Computed values

PET-MAD-S 1.6 (machine-learned potential) run on Sr2Ca6Ir (space group Fm-3m), point defect Pt_Ir, site fraction 1/4 finished: substitutional energy = -1.1 eV
r2SCAN+D3(BJ)-ATM+SOC run on Sc7Si2Te2 (space group Imm2), point defect In_Si, site fraction 1/6 (remark: doubtful: it includes the strain energy of another functional's geometry) finished: substitutional energy = 1.0 eV